Formula & Space group & System & Functional & Ionization energy [eV] \\
\hline
Mg2C3 & C2/m & (100) surface, 18.6 Å film & mBEEF & 4.2 \\